Calculated properties

Crystal  Functional  Remark  Binding energy of the free neutral atom to the sheet (positive if bound) [eV]
Ru adatom on free-standing monolayer 2H-WS2  rev-vdW-DF2  not checked against measurements  2.88